Simulation summary

Within r2SCAN for the defects, against the other code's G0W0 band edges, Ba2HfTiO6 (Fm-3m) is found to have a p-type doping limit above G0W0's valence-band top of 1.03 eV and a n-type doping limit below G0W0's conduction-band bottom of -0.41 eV.
Al<sub>2</sub>SbAsO<sub>8</sub> (P2, No. 3) was studied in r2SCAN+rVV10, where its formation energy equals -2.28 eV/atom.
Ba<sub>2</sub>IF<sub>3</sub> (P4/nmm, No. 129) was studied in HISS, where its calculated band gap by HISS equals 5.61 eV and its calculated excess of the least direct gap over the band gap by HISS equals 0.00 eV.
Within r2SCAN meta-GGA, the (0001) surface of Ta6Au5C4 (R-3m) (remark: on (0001), next to Au) is found to have a barrier to splitting gaseous H2O in r2SCAN of 1.40 eV, a barrier to splitting adsorbed H2O in r2SCAN of 1.64 eV, a transition-state energy for splitting H2O in r2SCAN of 1.40 eV and an energy of H2O's fragments side by side in r2SCAN of 1.09 eV.
the D1a Cu<sub>4</sub>Ti (121) surface (slab: large) was studied in BEEF-vdW, on RPBE's structures, where its adsorption energy of Cl by BEEF-vdW equals -1.89 eV, its adsorption energy of OH by BEEF-vdW equals -1.45 eV and its adsorption energy of Cl less that of OH by BEEF-vdW equals -0.44 eV.
Within r2SCAN meta-GGA, the AlNi<sub>6</sub>Nb (110) surface (Pm-3m, No. 221) (no spin) is found to have a surface energy of 2.73 J/m2.
Within r2SCAN+rVV10, KSi3P2 (C2/m) is found to have a density of 2.32 g/cm³, an energy above competing phases of 5 meV/atom and a cohesive energy of 4.09 eV/atom.
aluminium sulphide (R3m, No. 160) was studied in HSE06+D3, where its formation energy equals -1.22 eV/atom. Experiment gives Al2S3 (P61) a formation enthalpy of -724 kJ/mol (single crystal, 298 K).